Calculated properties

crystal; system; method; remark; result
a free-standing (112) film of 7 cation layers cut from tetragonal (P42/nmc) Hf0.5Zr0.5O2; indexed on a 3.6 × 3.6 × 5.2 Å cell, Hf and Zr in alternate planes, bare; HSE06 on r²SCAN+rVV10 geometries; "not checked against measurements; the film left that phase as it relaxed, and what it became depends on the search; the k-mesh can miss a band edge"; "mean IE of the two faces 7.21 eV; electron affinity referenced to the mean vacuum level of the two surfaces 2.13 eV; calculated electronic band gap (counting any surface states) 5.08 eV"
free-standing (001) slab of tetragonal (P42/nmc) ZrO2 with 6 cation layers; planes indexed in a 3.6 Å × 3.6 Å × 5.2 Å cell, no surface passivation, after in-plane cell relaxation, using pre-relaxation areas; r²SCAN+rVV10; "not checked against measurements; the film left that phase as it relaxed, and what it became depends on the search; the k-mesh can miss a band edge"; "mean IE of the two faces 8.32 eV; electron affinity referenced to the mean vacuum level of the two surfaces 3.90 eV; calculated electronic band gap (counting any surface states) 4.42 eV"
free-standing (001) slab of polar orthorhombic (Pca21) HfO2 with 4 cation layers; polar c axis, 26 Å² surface cell with 2 H2O adsorbed per face and 1 H⁺ moved from the P+ face to the P− face; one-shot HSE06 on r²SCAN+rVV10 orbitals and geometries; "this method missed its lab check; sensitive to the arrangement of H; the k-mesh can miss a band edge"; "ionization energy (IE) from the bulk VBM at the face with positive polarization charge 6.85 eV; ionisation potential from the bulk valence band maximum at the negatively polarised face 6.28 eV"